- monoclinic BaSr3Mg2P4 (Cm): r²SCAN+D3(BJ) electron band mass 0.44 m_0
- tetragonal yttrium fluoroselenide (YSeF) (P4/nmm): DFT-PBEsol bulk elastic modulus 102 GPa
- trigonal NaLi2LaP2 (P-3m1): DFT-PBEsol (remark: doubtful) static relative permittivity 26
- tetragonal V2Ir3Mg (P4/mmm): DFT (LDA) N(E) within ~0.2 eV of E_F 0.957 states/eV per atom
- Ag2FeSiS4 (Fmm2): DFT-r2SCAN electron band mass 2.06 m_0
- zinc-blende SiGe (F-43m), +3.6% biaxial strain in the (111) plane, other dimensions held: DFT-r2SCAN strain energy 34.00 meV atom⁻¹, average in-plane stress (σ_xx + σ_yy)/2 (tensile > 0) 6.651 GPa
- zinc(II) selenide (ZnSe), (110) in-plane biaxial strain of -2%: DFT-HSE06 calculated electronic band gap 2.4 eV [measured: unstrained ZnSe (F-43m): band gap = 2.67 eV (300 K, direct)]
- monoclinic Cs2KRbPt2C4 (Cm), (010) in-plane biaxial strain of -1%: DFT-r2SCAN strain energy 2.894 meV atom⁻¹, average in-plane stress (σ_xx + σ_yy)/2 (tensile > 0) -1.727 GPa